Simulation summary

rigid-ion Morse (force field) gives rock-salt CoO (biaxially strained by +1.6% in the (110) plane) (remark: not the ground state) a strain energy per atom of 4.811 meV atom⁻¹ and a mean in-plane stress (negative in compression) of 4.941 GPa.
PBEsol predicts that Hg8SeTe7 (Pmm2) (+1.2% biaxial strain in the (001) plane) has a strain energy per atom of 0.952 meV atom⁻¹ and a mean in-plane stress (negative in compression) of 0.403 GPa.
PBEsol predicts that Rh5Cu2 (Immm) (+2.4% uniaxial strain along [001], other dimensions held) has a strain energy per atom of 9.063 meV atom⁻¹ and a uniaxial stress (tension positive) of 8.936 GPa.
r2SCAN predicts that Hf₃NbCN₃ (#38) (biaxially strained by -1.5% in the (001) plane) (remark: doubtful) has a strain energy per atom of 11.54 meV atom⁻¹.
PET-OMat-S (machine-learned potential) gives the Ti-Nb-Cu-Al compound Ti₂NbCu₆Al₃ (#123) (biaxially strained by -0.5% in the (001) plane) a strain energy per atom of 0.231 meV atom⁻¹ and a mean in-plane stress (negative in compression) of -0.529 GPa.
rev-vdW-DF2 predicts that beta-InSe (biaxially strained by -2% in the (0001) plane) has a strain energy per atom of 5.881 meV atom⁻¹ and a mean in-plane stress (negative in compression) of -1.589 GPa.
r2SCAN gives the rubidium vanadium bromide RbVBr₆ (#216) (+1.5% uniaxial deformation along [001]) a strain energy per atom of 0.110 meV atom⁻¹ and a uniaxial stress (tension positive) of 0.076 GPa.
SG4 predicts that the lanthanum silver selenide LaAg₅Se₄ (#12) (biaxially strained by -1.6% in the (100) plane) has a strain energy per atom of 2.065 meV atom⁻¹ and a mean in-plane stress (negative in compression) of -0.959 GPa.
r²SCAN+D3(BJ) gives P (#166) (+2.4% uniaxial deformation along [0001]) a strain energy per atom of 0.826 meV atom⁻¹ and a uniaxial stress (tension positive) of 0.397 GPa.
Stillinger-Weber (force field) gives ordered HgS₀.₄Te₀.₆ (#119) ([001]–[110] shear strain: +1.12%) a strain energy per atom of 0.247 meV atom⁻¹ and a σ_shear of 0.234 GPa.
PBEsol+D3 gives CSe₂ (#136) ([110]–[001] shear strain: +2.25%) a strain energy per atom of 0.276 meV atom⁻¹ and a σ_shear of 0.128 GPa.
r2SCAN predicts that the chromium vanadium phosphide CrV₃P₄ (#6) ((001) biaxial strain, ε∥ = +2%, ε⊥ = 0) (remark: doubtful) has a strain energy per atom of 10.70 meV atom⁻¹.